Calculated properties

With ωB97M-V//ωB97X-D3(BJ), we obtain for the gas-phase dissociation BCl2(NHMe) → BCl2 + NHMe (remark: not checked against measurements) a BDE at 0 K of 5.67 eV.
Calculations on the dissociation of MoO2H2 into MoO2H and H in the gas phase with PBE0-D3(BJ)//ωB97X-D3(BJ) (remark: not checked against measurements) yield a BDE at 0 K of 2.89 eV.
With B2GP-PLYP-D3(BJ)//ωB97X-D3(BJ), we obtain for the gas-phase dissociation InMe3(CO) → InMe3 + CO (remark: not checked against measurements) a BDE at 0 K of 0.19 eV.
Calculations on the gas-phase dissociation HfPh(OMe)3 → Hf(OMe)3 + Ph with r2SCAN-D4//ωB97X-D3(BJ) (remark: not checked against measurements) yield a BDE at 0 K of 3.57 eV.
With ωB97M-V//ωB97X-D3(BJ), we obtain for the gas-phase dissociation AlCl2(NMe2) → AlCl2 + NMe2 (remark: not checked against measurements) a BDE at 0 K of 4.05 eV.
With B2GP-PLYP-D3(BJ)//ωB97X-D3(BJ), we obtain for RhF(CO)3 → RhF(CO)2 + CO (gas phase) (remark: not checked against measurements) a BDE at 0 K of 1.31 eV.
With PBE0-D3(BJ)//ωB97X-D3(BJ), we obtain for the gas-phase dissociation SiMeI → SiMe + I (remark: not checked against measurements) a BDE at 0 K of 3.11 eV.
With B2GP-PLYP-D3(BJ)//ωB97X-D3(BJ), we obtain for the gas-phase dissociation GeMe3(NMe2) → GeMe2(NMe2) + CH3 (remark: not checked against measurements) a BDE at 0 K of 3.24 eV.
Calculations on the dissociation of CH2SiH3 into SiH3CH and H in the gas phase (parent molecule: silylmethyl radical) with CCSD(T)//ωB97X-D3(BJ) (remark: not checked against measurements) yield a BDE at 0 K of 4.39 eV.
Calculations on AlCl2(AsH3) → AlCl2 + AsH3 (gas phase) with ωB97M-V//ωB97X-D3(BJ) (remark: not checked against measurements) yield a BDE at 0 K of 0.35 eV.
With PBE0-D3(BJ)//ωB97X-D3(BJ), we obtain for Y(SH)2 → Y(SH) + SH (gas phase) (remark: not checked against measurements) a BDE at 0 K of 3.78 eV.
Calculations on the gas-phase dissociation Nb(NtBu)Cl → Nb(NtBu) + Cl with ωB97M-V//ωB97X-D3(BJ) (remark: not checked against measurements) yield a BDE at 0 K of 4.79 eV.